Calculated properties

crystal  space group  case  method  remark  result  observed
cubic Mg3CdO4  Pm-3m  pressure: 3 GPa  GGA-PBEsol  -  volume per atom 10 Å³ per atom  -
orthorhombic Co3Pd  Imm2  ferromagnetically ordered  GGA-PBEsol  -  density of states within about 0.4 eV of the Fermi energy 0.968 states/eV per atom; spin polarisation near the Fermi level -67.20 %; maximum site-projected spin moment 1.737 μB  -
orthorhombic PHF2  P212121  +2% equibiaxial strain in (001)  DFT-LDA  -  calculated energy band gap 3.0 eV  -
trigonal NbMo2S3Se3  P3m1  +2.25% equibiaxial strain in (0001)  TPSS  -  calculated energy band gap 0.0 eV  -
orthorhombic AuNiCd2Pb2  F222  -  AM05  -  min. optical phonon freq. at Γ (imag. as negative) 39.84 cm⁻¹  -
trigonal Ga4SeS3  P3m1  +2.4% uniaxial strain parallel to [1-100]  PBE+D3(BJ)  -  mean ε_trans -0.537 %  -
tetragonal CaGe3Se2S2  P4/mmm  at the lattice parameters of CaSn3Se2S2  DFT-LDA  -  calculated min. direct gap 0.353 eV  -
hexagonal Mo2CoNiP2  P-62m  pressure: 1.5 GPa  GGA-PBE  -  volume per atom 12 Å³ per atom  -
MgCd5Se3Te3  P3m1  +1% uniaxial strain along [0001]  HSE06@PBE  -  calculated energy band gap 1.0 eV  -
tetragonal CoNiAl2  P4/mmm  pressure: 8 GPa  r2SCAN meta-GGA  without LO-TO splitting  highest optical phonon frequency at Γ 421 cm⁻¹  -
FeCo6Pt  P4/mmm  -  GGA-PBEsol  -  cell parameter a 3.561 Å; c lattice constant 7.109 Å; D_calc 11.13 g/cm3; avg. NN distance r_NN 2.486 Å; minimum distance from Pt to its nearest neighbors 2.518 Å; d_max from Pt to its first coordination shell 2.557 Å  -
rhombohedral LaCo2Si  R-3m  -  PET-OMat-S (machine-learned potential)  -  ΔH_f -0.5 eV per atom  -
polar orthorhombic hafnium oxide  Pca21  -  HSE06@PBE  -  calculated min. direct gap 6.516 eV  HfO2 (phase not stated): smallest direct gap = 5.9 eV
tetragonal GeSi5N8  I-4  -1% equibiaxial strain in (110)  GFN1-xTB (tight binding)  -  strain energy 2.643 meV atom⁻¹; mean in-plane normal stress in the tension-positive convention -4.006 GPa  -
ZrTiSi2  P21/m  -  r2SCAN meta-GGA  -  density of states within about 0.2 eV of the Fermi energy 0.264 states/eV per atom  -
monoclinic SnSi5Ge6  Pm  +1.6% strain along [100], no Poisson relaxation  GFN1-xTB (tight binding)  doubtful: the gap is so narrow that the bands may be inverted  direction-averaged hole mass m_h (harmonic mean) 0.148 mₑ  -
Fe3NiAsP  Pmc21  -  GGA-PBE  -  volume per atom 12 Å³ per atom  -
tetragonal RuNiAl2  P4/mmm  +0.8% equibiaxial strain in (001)  GGA-PBEsol  -  calculated energy band gap 0.0 eV  -
Ba2HfPbO6  P4/mmm  +1% biaxial strain in the (001) plane  GGA-PBE  -  cell parameter a 4.314 Å; c lattice constant 8.478 Å; D_calc 7.960 g/cm3; avg. NN distance r_NN 2.297 Å; minimum distance from Ba to its nearest neighbors 3.009 Å; d_max from Ba to its first coordination shell 3.051 Å  -
B2 MgAu  -  -  MS2  -  density of states within about 0.4 eV of the Fermi energy 0.273 states/eV per atom  -
hexagonal Ti9V4Si  P63/mmc  -  GGA-PBE  -  cell parameter a 7.957 Å; c lattice constant 8.307 Å  -
orthorhombic CaAl2HfO6  Imm2  -  GGA-PBEsol  -  volume per atom 10 Å³ per atom  -
cubic beryllium sulfate  F-43m  -  DFT-LDA  doubtful  direction-averaged hole mass m_h (harmonic mean) 1.728 mₑ  -
NaLiBa2Sb2  P-62m  -  GGA-PBEsol  -  average electron effective mass 0.27 mₑ  -
Mo3ReS6Se2  Cm  -  PBE+D3(BJ)  -  minimum distance from Re to its nearest neighbors 2.369 Å; d_max from Re to its first coordination shell 2.542 Å  -
monoclinic BST50  Pm  pressure: 1.5 GPa  vdW-DF-C09  -  average electron effective mass 0.60 mₑ  -
Ag11CuSn4  Pmm2  +2.4% biaxial strain in the (001) plane, other dimensions held  GGA-PBE  doubtful: the k-mesh, or the interpolation on it, may be too coarse  density of states within about 0.4 eV of the Fermi energy 0.264 states/eV per atom  -
trigonal La2YTiO6  P3m1  -  SevenNet-l3i5 (machine-learned potential)  -  ΔH_f -3.2 eV per atom  -
orthorhombic Ge3Si7  Imm2  -0.8% equibiaxial strain in (001)  GFN1-xTB (tight binding)  -  volume per atom 22 Å³ per atom  -
monoclinic CuZr  Cm  +1.5% equibiaxial strain in (010)  MACE-MPA-0 (machine-learned potential)  -  strain energy 2.516 meV atom⁻¹; mean in-plane normal stress in the tension-positive convention 1.460 GPa  -
Ta2Nb2C3Si  R3m  -  revPBE  -  density of states within about 0.2 eV of the Fermi energy 0.528 states/eV per atom  -
trigonal InBPAs  P3m1  -  PBE+SOC  doubtful: it includes the strain energy of another functional's geometry  ΔH_f 0.1 eV per atom  -